When Cs2PtSb2 (Cmcm, No. 63) is calculated with r2SCAN+rVV10, the electron mass (along a) is 0.35 m_e, the electron mass (along c) is 0.80 m_e and the electron mass (along b) is 1.2 m_e.